First-principles data

| crystal | space group | case | functional | result |
|---|---|---|---|---|
| rock-salt ScS | Fm-3m | S migration by the vacancy mechanism, path: the easiest | r2SCAN on a learned potential's paths | E_mig 2.30 eV |
| LaPO4 | P6222 | (21-30) surface, ending in O (out of LaPO6) over O, LaP (out of La2P2O2), O, 3 O (out of LaPO6), O, O, La2P2O (out of La2P2O2) and O, from the bulk band edges | DFT (r2SCAN) | ionization potential 7.6 eV |
| As2SeS2 | #14 | - | r2SCAN+rVV10 with HSE06 band edges | n-type Fermi-level limit below the conduction band edge -0.06 eV |
| TmNi2Al3(11-20) surface | #191 | Tm3Ni2Al termination above 2 Al | DFT (r2SCAN) | work function Φ 3.6 eV |
| HgCd3S4 | P-43m | Li on Hg's site, in the growth that favours it most | r2SCAN+rVV10 with HSE06 band edges | formation energy E_f of the defect with charge +1 for a Fermi level at the top of the valence band 1.08 eV; formation energy E_f of the defect with charge 0 for a Fermi level at the top of the valence band 1.15 eV; formation energy E_f of the defect with charge -1 for a Fermi level at the top of the valence band 1.23 eV |
| CaMoxMn1−xO3 (x = 0.25) | #62 | randomly mixed alloy | r2SCAN+U | mixing enthalpy ΔH_mix -26.1 meV per atom; regular solution parameter Ω -0.696 eV per shared site; calculated density 4.57 g cm⁻³; (V − V_Vegard)/V_Vegard 4.0 % |
| YPt2(110) surface | #227 | half a layer of Pt termination above YPt | DFT (r2SCAN) | isotropic surface stress f (tensile positive) 0.5 N/m |
| trirutile CoTa2O6(001) surface | - | half a layer of CoO2 termination above TaO2 | r2SCAN+U | specific surface energy 1.4 J/m² |